compound & space group & system & functional & remark & work function [eV] \\
\hline
(010) Zn2Ga3Al3 surface & Immm, no. 71 & thickness t = 9.9 Å & optB88-vdW & - & 4.4 \\
(100) Ag8In surface & I4/mmm, no. 139 & thickness t = 17.3 Å & mBEEF & - & 4.1 \\
Y2Au2Sn & P42/mnm & (101) surface, 10.7 Å film & HSE06 & - & 3.6 \\
(001) HfNb2Sb surface & Cmcm, no. 63 & thickness t = 5.3 Å & HSE06 & - & 3.7 \\
(100) CaZrP surface & P4/nmm, no. 129 & thickness t = 10.2 Å & mBEEF & - & 3.6 \\
(100) AgNiO2 surface & C2/m, no. 12 & thickness t = 15.6 Å & PBEsol & doubtful & 5.2 \\
(110) Ta3Au surface & P4/mmm, no. 123 & thickness t = 4.8 Å & PBEsol & - & 4.6 \\
(100) La2Ni2Ga surface & P4/mbm, no. 127 & thickness t = 3.6 Å & r²SCAN & - & 2.4 \\
(10-10) ScNi3Ga2 surface & P63/mmc, no. 194 & thickness t = 7.0 Å & r2SCAN+rVV10 & - & 4.6 \\
(110) half-Heusler MgCuSb surface & F-43m, no. 216 & thickness t = 10.9 Å & PBEsol & - & 4.1 \\
ZrTi3Te8 & R-3m & sheet, 1 layer & rVV10 & - & 5.0 \\
(010) AuTe2Cl surface & Cm, no. 8 & thickness t = 6.0 Å & PBEsol & - & 5.2 \\
MgZrNi2 & - & (010) film, about 10 Å thick (on the ordered crystal's own axes), with Cd for the outermost Mg & PBEsol & - & 4.0 \\
(110) ScNi5Al4 surface & P4/mmm, no. 123 & thickness t = 8.2 Å & PBEsol & - & 4.4 \\
V5Al & Cmmm & (100) surface, 6.4 Å film & r2SCAN+D3(BJ)-ATM & - & 5.1 \\
(110) SrPtAs surface & I41md, no. 109 & thickness t = 13.6 Å & r2SCAN+rVV10+SOC & - & 3.6 \\